According to optB88-vdW, Al2Ru(110) (Fm-3m, No. 225) (4.1 Å thick film) has a density of electronic states g(E) within roughly 0.2 eV on either side of the Fermi level of 0.438 states/eV per atom.
According to r²SCAN+rVV10, a sheet of TaS2 (R-3m) (1 layer) has a density of electronic states g(E) within roughly 0.2 eV on either side of the Fermi level of 0.519 states/eV per atom.
At the DFT (LDA) level, PtNiSi2 (Pmn21, No. 31) shows a density of electronic states g(E) within roughly 0.2 eV on either side of the Fermi level of 0.266 states/eV per atom.
At the DFT-PBEsol level, a (100) slab of TaGa3 (~10 Å thick, outermost Ga replaced by Al) shows a density of electronic states g(E) within roughly 0.2 eV on either side of the Fermi level of 0.407 states/eV per atom.
According to r²SCAN+rVV10, CdI2-type NiTe2(10-10) (16.6 Å thick film) has a density of electronic states g(E) within roughly 0.2 eV on either side of the Fermi level of 0.506 states/eV per atom.
At the DFT-PBE level, TaW2Si6 (Fmmm, No. 69) shows a density of electronic states g(E) within roughly 0.2 eV on either side of the Fermi level of 0.261 states/eV per atom.
According to DFT (LDA), PdNiSi2(110) (Pmm2, No. 25) (4.6 Å thick film) has a density of electronic states g(E) within roughly 0.2 eV on either side of the Fermi level of 0.284 states/eV per atom.
According to PBE+D3(BJ), the (11-20) surface of rhombohedral Bi (R-3m) (9.0 Å film) (remark: doubtful) has a density of electronic states g(E) within roughly 0.2 eV on either side of the Fermi level of 0.249 states/eV per atom.